First-principles data

r2SCAN gives PbSn2ZnS4 in P2/m (on the lattice of PbSn2ZnSe4) a calculated minimum direct energy gap of 0.330 eV.
LDA predicts that ordered CsRbHgP₀.₅As₀.₅ in #6 (remark: doubtful: it includes the strain energy of another functional's geometry) has an E_form of -0.31 eV atom⁻¹.
r2SCAN predicts that Ag3 As1 O3 in #161 (+1.5% biaxial (0001) strain at constant perpendicular cell length) has a harmonic mean of the directional hole effective masses of 1.113 mₑ, an E_strain of 2.748 meV atom⁻¹ and an average of the two in-plane principal stresses (tension taken as positive) of 2.257 GPa.
HSE06 gives C₁₀H₁₄O₄Pt in #2 (under 3 GPa) a calculated bandgap energy of 3.22 eV.
PBEsol+U gives F6 K2 Zr1 in #189 (remark: doubtful) a harmonic mean of the directional hole effective masses of 7.599 mₑ.
SevenNet-0 (machine-learned potential) gives S3 Se1 Sn7 Te3 in #160 a mean atomic volume of 29.1 Å3/atom.
r2SCAN predicts that C1 Fe7 In1 N1 in #129 has an average DOS within approximately ±0.4 eV of the Fermi level of 0.697 states/eV per atom, a DOS spin polarization near EF of -60.80 % and a maximum local spin moment of 3.165 μB.
r2SCAN gives ordered Cd₀.₁₂₅Zn₀.₈₇₅Se in #156 a me* of 0.13 mₑ.